Compound & Space group & System & Theory & Atomic volume [Å³ per atom] \\
\hline
Nb2TiRe & P2/m & +1.2% biaxial strain in the (001) plane & PBEsol & 16 \\